Formula; Symmetry; System; Functional; Remark; Result
zinc-blende HgSe; F-43m; Co substituting for Hg, 12.5% Co; r2SCAN+rVV10; -; "net spin moment of the cell 2.969 μB; largest spin moment on one atom 2.439 μB"
monoclinic BiK2SbS2Se2; Cm; -; DFT (LDA); doubtful: it includes the strain energy of another functional's geometry; formation energy -0.80 eV per atom
tetragonal RhW; P4/mmm; -; DFT-PBEsol; -; "density of states within about 0.2 eV of the Fermi level 0.492 states/eV per atom; mean Fermi velocity 7.237 10⁵ m/s"
gamma′-GaSe; R-3m; sheet, 3 layers; HSE06+D3; -; cleavage energy 0.20 J/m²
(100)-oriented orthorhombic In2PAs surface; Pmn2_1; 8.5 Å film; DFT-HSE06; -; calculated band gap 1.72 eV
(110)-oriented tetragonal AlCuMg2 surface; P4mm; 8.5 Å film; DFT-r2SCAN; -; "mean distance to the nearest neighbour 2.649 Å; distance between the film's outermost nuclei 6.747 Å; shortest distance between two atoms 2.443 Å"
Pb3Se2S; Cmcm; -; MACE-MPA-0 (machine-learned potential); -; "transverse speed of sound in a polycrystal 1.598 km/s; elastic Debye temperature 172.2 K"
monoclinic MnAt2; C2/m; neutral point defect Li_{i}, 36-atom cell, At-rich; BEEF-vdW; -; formation energy -0.36 eV